DFT results

Task: estimate the rev-vdW-DF2 result for the reaction Hf(CH3O)(MeCp)2(CH3)(NH2)* → Hf(CH3O)(MeCp)2(CH3)* + NH2* on Hf/N-terminated HfN(100).
Answer: Hf-N distance in the transition state (breaking bond) 3.34 Å, magnitude of the transition state's imaginary frequency (rigid slab) 65 cm-1, net Bader charge on the adsorbate in the transition state -0.95 e and zero-point correction to the forward barrier 0.00 eV